## uranium trialuminide (space group #221), neutral point defect U_i, cell size N_atoms = 32
r²SCAN results
density of states within about 0.4 eV of the Fermi level: 0.710 states/eV per atom
spin polarisation near the Fermi level: 1.94 %
net spin moment of the cell: 1.473 μB
largest spin moment on one atom: 2.458 μB

## HfZrSn2O8 (space group Pm), neutral O vacancy (next to 2 Sn and 1 Zr), 24-atom cell
LDA results
theoretical widest gap near the Fermi level: 1.308 eV
theoretical gap between filled and empty levels: 1.308 eV

## antiperovskite Fe3NPt
r²SCAN results
net magnetic moment: 1.76 μB per atom
expt.: saturation moment per atom 1.58 μB (fcc)

## SnTe4Zr (space group #36), 2D form, 2 layers thick
r²SCAN+rVV10 results
electron affinity: 4.11 eV

## Co5Cu2Ni3 (space group #6), neutral point defect V_Cu (next to 6 Co, 2 Cu and 4 Ni), 40-atom supercell, elemental reference states
r²SCAN results
formation energy: 1.26 eV

## MnO6WZn2 (space group #146)
PBEsol+DMFT results
remark: not the ground state
largest lasting moment of a d shell in the paramagnet: 4.812 μB
largest instantaneous moment of a d shell: 4.831 μB

## CaNSnY2 (space group #123), neutral point defect B_i, 30-atom supercell, elemental reference states
LDA results
remark: doubtful: it includes the strain energy of another functional's geometry
formation energy: 1.14 eV

## GaMgRu (space group #107), (110) surface plane, film 11.2 angstroms in thickness
GGA-PBEsol results
density of states within about 0.2 eV of the Fermi level: 0.646 states/eV per atom